Computed values

At the HSE06 level, LuPt2Si2 in I4/mmm (on the lattice of LuCr2Si2) shows a lowest zone-centre optic mode frequency (negative when imaginary) of -28.32 1/cm. At the PBEsol level, InGaZnO4 in R3m (+2% biaxial strain in the (0001) plane) shows a lowest zone-centre optic mode frequency (negative when imaginary) of 89.16 1/cm, a lattice thermal conductivity (κ_xx + κ_yy + κ_zz)/3 at 300 K of 16.10 W/m·K, a lattice thermal conductivity perpendicular to the c axis at 300 K of 16.88 W/m·K, a κ_ph ∥ c at 300 K of 14.53 W/m·K and an isotopically pure lattice thermal conductivity κ_pure at 300 K, averaged over x, y and z of 16.32 W/m·K. According to PET-OMat-S (machine-learned potential), CoNi4Al5 in P4/mmm has a lowest zone-centre optic mode frequency (negative when imaginary) of 97.79 1/cm. At the PBEsol level, AcSCl in F-43m, #216 shows a lowest zone-centre optic mode frequency (negative when imaginary) of 158.8 1/cm, an average high-frequency dielectric constant of 4.860, a n_∞ (orientational average) of 2.205 and a signed birefringence (n_ε − n_ω) of 0.000. At the rev-vdW-DF2 level, calcium gold telluride (CaAu2Te2) in P-3m1, #164 shows a lowest zone-centre optic mode frequency (negative when imaginary) of 35.99 1/cm. According to HSE06, scandium zirconium nitride (Sc2ZrN3) in Immm, #71 has a lowest zone-centre optic mode frequency (negative when imaginary) of 217.8 1/cm. According to r²SCAN, Zr3CuZn2 intermetallic in P4/mmm, #123 has a lowest zone-centre optic mode frequency (negative when imaginary) of 93.48 1/cm. At the r²SCAN level, Sc2SiSe in R-3m, #166 shows a lowest zone-centre optic mode frequency (negative when imaginary) of 163.9 1/cm. At the r²SCAN level, RbYS2 in R3m shows a lowest zone-centre optic mode frequency (negative when imaginary) of 72.16 1/cm, a lattice thermal conductivity (κ_xx + κ_yy + κ_zz)/3 at 300 K of 4.309 W/m·K, a lattice thermal conductivity perpendicular to the c axis at 300 K of 5.231 W/m·K, a κ_ph ∥ c at 300 K of 2.466 W/m·K and an isotopically pure lattice thermal conductivity κ_pure at 300 K, averaged over x, y and z of 4.348 W/m·K. At the r²SCAN level, strontium gallium tin germanide (Sr3Ga2SnGe) in Imm2, #44 shows a lowest zone-centre optic mode frequency (negative when imaginary) of 54.32 1/cm. At the PBEsol level, Rb2MoCl4Br2 in I4/mmm (on the lattice of Cs2MoCl4Br2) shows a lowest zone-centre optic mode frequency (negative when imaginary) of 11.72 1/cm. At the r2SCAN+D3(BJ) level, HfZrSe2Te2 in Cm, #8 (+3% biaxial strain parallel to (100)) shows a lowest zone-centre optic mode frequency (negative when imaginary) of 58.44 1/cm. According to MACE-MPA-0 (machine-learned potential), Pb2ZrTiO6 in Cm (-1.5% biaxial strain in the (010) plane) has a lowest zone-centre optic mode frequency (negative when imaginary) of 11.77 1/cm. According to MACE-MPA-0+D3(BJ) (machine-learned potential), tantalum niobium cobalt germanide (Ta3NbCo4Ge4) in P-43m, #215 (+0.5% uniaxial strain parallel to [110]) has a lowest zone-centre optic mode frequency (negative when imaginary) of 101.6 1/cm. According to PBEsol, TaIr intermetallic in Pnma, #62 has a lowest zone-centre optic mode frequency (negative when imaginary) of 80.65 1/cm, an electron-phonon coupling constant λ of 0.380 and an electron mean free path (EMFP) at 300 K of 4.449 nm. According to r²SCAN, MnIr2Ga intermetallic in P4/mmm, #123 has a lowest zone-centre optic mode frequency (negative when imaginary) of 103.5 1/cm. At the r²SCAN level, zirconium bismuth antimonide (Zr2BiSb) in R3m, #160 (-2.25% uniaxial strain parallel to [0001]) shows a lowest zone-centre optic mode frequency (negative when imaginary) of 107.2 1/cm. At the r²SCAN level, MAX-phase Zr2InN (+2% biaxial strain parallel to (11-20)) shows a lowest zone-centre optic mode frequency (negative when imaginary) of 60.84 1/cm. At the PBEsol level, BaCaNi intermetallic in P2_1/m, #11 shows a lowest zone-centre optic mode frequency (negative when imaginary) of 50.69 1/cm. According to PET-MAD-S 1.6 (machine-learned potential), Ca6Se3O2 in C2/m, #12 (+1% (001) biaxial strain, out-of-plane dimension fixed) has a lowest zone-centre optic mode frequency (negative when imaginary) of 65.54 1/cm. According to PET-OMat-S (machine-learned potential), MgScPdNi in F-43m has a lowest zone-centre optic mode frequency (negative when imaginary) of 108.0 1/cm. At the PBEsol level, yttrium tungsten nitride (YWN3) in R3c, #161 (-2% uniaxial strain parallel to [11-20]) shows a lowest zone-centre optic mode frequency (negative when imaginary) of 102.3 1/cm, an average high-frequency dielectric constant of 13.13 and a n_∞ (orientational average) of 3.623. According to MACE-MPA-0 (machine-learned potential), Ba2AgCu in R3m (-3% biaxial strain in the (11-20) plane, other dimensions held) has a lowest zone-centre optic mode frequency (negative when imaginary) of 51.49 1/cm. At the PBEsol level, potassium zinc antimonide (K4ZnSb2) in R-3m, #166 shows a lowest zone-centre optic mode frequency (negative when imaginary) of 24.99 1/cm. At the PBEsol level, Na3As-type K3As in P6_3/mmc, #194 shows a lowest zone-centre optic mode frequency (negative when imaginary) of 47.35 1/cm. According to MACE-MPA-0 (machine-learned potential), Cu2GaAl3 in P-4m2 has a lowest zone-centre optic mode frequency (negative when imaginary) of 120.9 1/cm. According to PBEsol, Y2Sc2Sn2N in I4/mmm has a lowest zone-centre optic mode frequency (negative when imaginary) of 83.76 1/cm, a basal-plane ρ_e-ph at 300 K of 67.35 μΩ·cm, an e-ph resistivity at 300 K (I ∥ c) of 86.12 μΩ·cm, an electron-phonon coupling constant λ of 0.351 and an electron mean free path (EMFP) at 300 K of 3.210 nm. At the PBEsol level, MgTiSiO5 in Cc, #9 shows a lowest zone-centre optic mode frequency (negative when imaginary) of 77.19 1/cm, an average high-frequency dielectric constant of 4.260 and a n_∞ (orientational average) of 2.064. At the EAM (force field) level, Ti3Cu2 intermetallic in I4/mmm, #139 (at p = 2 GPa) shows a lowest zone-centre optic mode frequency (negative when imaginary) of 145.6 1/cm. At the PBEsol level, Sc3NiCu2 intermetallic in Cmmm, #65 (+1.5% biaxial strain parallel to (001)) shows a lowest zone-centre optic mode frequency (negative when imaginary) of 41.26 1/cm. At the SevenNet-l3i5 (machine-learned potential) level, K2CaGeO4 in I-4 shows a lowest zone-centre optic mode frequency (negative when imaginary) of 71.29 1/cm. According to PBEsol, Cs3KRb2Au3Cl3 in Cm, #8 has a lowest zone-centre optic mode frequency (negative when imaginary) of 28.00 1/cm, an average high-frequency dielectric constant of 3.190 and a n_∞ (orientational average) of 1.786.